Calculated properties

Q: What does HSE06 hybrid DFT give for Sn2PdTl2Rb2Te9 in Fmmm, no. 69?
A: The computed bandgap energy is 0.6 eV.

Q: What does r²SCAN+rVV10 give for MoTeCl2O2F4 in Cm, no. 8?
A: The computed bandgap energy is 3.4 eV.

Task: estimate the HSE06 hybrid DFT result for HgMgS2 in R-3m, no. 166.
Answer: computed bandgap energy 2.6 eV

Q: What does HSE06 hybrid DFT give for Al3InO6 in Pna21, no. 33?
A: The computed bandgap energy is 5.2 eV.